Calculated properties

formula; symmetry; functional; result
Au2Ca6N3Cl; P-3m1, trigonal; r2SCAN; "in-plane (ab) electron effective mass 0.16 m₀; electron mass parallel to the c-axis 11 m₀"
Hf2RbBr9; P2/c, monoclinic; r²SCAN+rVV10; "mn* at 10° to the bc-plane normal 1.7 m₀; electron effective mass along a direction 10° from [001] 3.5 m₀; electron m* (∥ b) 7.1 m₀"
cupric sulfate; P-1, triclinic; r2SCAN; "electron effective mass at 11° from [1−11] 7.7 m₀; electron effective mass at 18° from [110] 16 m₀"
Al2Ba5Se8; Cmce, orthorhombic; r²SCAN+rVV10; "electron m* (∥ b) 0.63 m₀; electron mass parallel to the c-axis 0.72 m₀; electron mass parallel to the a-axis 4.5 m₀"
C10H6N2O6Re2; P21/m; r²SCAN+rVV10; electron mass parallel to the c-axis 2.5 m₀
HgInBF4; C2/m; r²SCAN+rVV10; "electron m* (∥ b) 0.42 m₀; electron effective mass at 25° from [101] 0.46 m₀; electron effective mass at 10° from [10−1] 3.5 m₀"
C17H12MnNO4; P-1, triclinic; r²SCAN+rVV10; "electron effective mass at 16° from [011] 11 m₀; electron effective mass along a direction 8° from [100] 41 m₀"
C2H7O8PSr; P21/c; r²SCAN+rVV10; "electron mass parallel to the a-axis 3.9 m₀; electron m* (∥ b) 15 m₀"
NaTlCaBr4; Imma; r²SCAN+rVV10; "electron mass parallel to the c-axis 0.59 m₀; electron mass parallel to the a-axis 0.72 m₀; electron m* (∥ b) 1.8 m₀"
LiKO; Pnma, orthorhombic; r2SCAN; "electron mass parallel to the c-axis 0.39 m₀; electron mass parallel to the a-axis 0.52 m₀; electron m* (∥ b) 0.59 m₀"
C6H11BrN2O; P-1, triclinic; r²SCAN+rVV10; "electron effective mass at 17° from [1−1−1] 9.0 m₀; mn* at 22° to the bc-plane normal 12 m₀; electron effective mass at 20° from [01−1] 34 m₀"
Cs3Sn2Br7; I4/mmm; r²SCAN+rVV10; "in-plane (ab) electron effective mass 0.17 m₀; electron mass parallel to the c-axis 8.4 m₀"
LaCeAs2O8; I-4m2, tetragonal; r²SCAN+U; "in-plane (ab) electron effective mass 41 m₀; electron mass parallel to the c-axis 12 m₀"
UCdNa2Se4; P2/m, monoclinic; r²SCAN+rVV10; "electron m* (∥ b) 2.5 m₀; electron effective mass along a direction 5° from [100] 3.9 m₀; effective mass of electrons at an angle of 5° to the normal of the ab plane 18 m₀"
MgGa2Te2Se2; P1; r²SCAN+rVV10; "electron effective mass at 5° from [01−1] 0.21 m₀; electron effective mass along a direction 17° from [100] 0.24 m₀; electron effective mass at 14° from [111] 0.37 m₀"
C14H12N2O; P-1, triclinic; r²SCAN+rVV10; "electron effective mass along a direction 6° from [100] 3.2 m₀; electron effective mass along a direction 11° from [001] 7.3 m₀; electron effective mass at 12° from the normal to the ac plane 24 m₀"
SrCrO4; P21/c; r2SCAN; "electron effective mass along a direction 2° from [001] 7.4 m₀; electron m* (∥ b) 9.5 m₀; mn* at 2° to the bc-plane normal 14 m₀"
CsC2N7O6; P-1, triclinic; r2SCAN; "electron effective mass along a direction 9° from [100] 11 m₀; electron effective mass at 7° from the b axis 17 m₀"
K4Ru2OF10; I4/mmm; r2SCAN; electron mass parallel to the c-axis 32 m₀
C8H4Cu3IN8; C2/m, monoclinic; r²SCAN+rVV10; "electron m* (∥ b) 3.4 m₀; mn* at 10° to the bc-plane normal 9.7 m₀; electron effective mass along a direction 10° from [001] 18 m₀"
Gd(OH)3; P63/m; r2SCAN; "in-plane (ab) electron effective mass 0.65 m₀; electron mass parallel to the c-axis 0.57 m₀"
Ca3OSe2; C2/c, monoclinic; r2SCAN; "mn* at 25° to the bc-plane normal 0.71 m₀; electron effective mass at 2° from [10−1] 0.94 m₀; electron m* (∥ b) 3.5 m₀"
Bi2SrO4; I4_1, tetragonal; r2SCAN; "in-plane (ab) electron effective mass 0.60 m₀; electron mass parallel to the c-axis 11 m₀"
Ta2Co2O7; C2/m, monoclinic; r²SCAN+U; "electron effective mass at 17° from [10−1] 1.7 m₀; electron effective mass at 4° from [101] 1.9 m₀"